Computed values

- Zn5S3Te2 (R3m), Bi substituting for S (site 3 of 3), 1 in 12: TASK (remark: doubtful: the moment doesn't fit the electron count, so bands are partly filled on this k-mesh) net spin moment of the cell 0.556 μB, largest spin moment on one atom 0.159 μB
- GaHS (P1), Cd replacing Ga (CdGa) (site 2 of 2), on 1 of 8 sublattice sites: LMBJ net spin moment of the cell 1 μB, largest spin moment on one atom 0.175 μB
- Cd3HgS3Se (Amm2), neutral Hg-on-Se antisite defect (HgSe), 32-atom supercell: DFT (PBEsol) (remark: doubtful) net spin moment of the cell 0.343 μB, largest spin moment on one atom 0.035 μB
- Ca3O6U (R-3), Cu replacing Ca (CuCa), on 1 of 12 sublattice sites: DFT (PBEsol) net spin moment of the cell 1 μB, largest spin moment on one atom 0.539 μB